First-principles data

A gain peak (mostly the symmetric Si-H stretch of SiH2 bonded to two Si) in the infrared difference spectrum (after less before, reacting groups only, field normal to the surface, 20 cm-1 line width) of the step SiH2(g) → SiH2* (at the two atoms of one dimer (bare Si and bare Si)) on clean (2 × 1) Si(001) surface (lateral cell size 2.4 nm²) was studied in r2SCAN+rVV10 (remark: the product may have lower forms), where its ν̃_harm equals 2198 1/cm.
Within r2SCAN+rVV10, the etch step *HfF4 + HCl(g) → *HfF4-Cl + H (on 1 O) (HCl splitting its H-Cl bond) on fluorinated m-HfO<sub>2</sub>(-111) with 18.3 F/nm² (reactant-state bonds at one Hf centre: r(Hf–O) = 1.96/1.98/2.22 Å, r(Hf–F) = 2.01/2.05/2.14/2.34 Å, cell area = 1.31 nm²) (remark: the surface is metastable, as it has a lower form) is found to have a hafnium-chlorine distance in the transition-state geometry, for the bond that forms of 2.58 angstrom, a chlorine-hydrogen distance in the transition-state geometry, for the bond that breaks of 1.61 angstrom and a ν<sub>imag</sub> of the transition state (lower bound) of 478 1/cm.